First-principles data

Compound; Symmetry; System; Functional; Remark; Result
Mg₂Cd₃S₄Se; Imm2; (100) slab, 8.2 Å thin film; HSE; -; computed direct band gap 3.076 eV
Cr₄InAlC₂; P6̄m2; neutral chromium vacancy (site 2 of 2), calculated in a cell of 32 atoms; GGA-PBEsol; doubtful; "mean density of states in a window of roughly ±0.4 eV centred on EF 0.782 states/eV per atom; spin polarization near EF 5.49 %; total spin magnetic moment of the cell 2.335 Bohr magnetons; largest on-site spin moment 0.659 Bohr magnetons"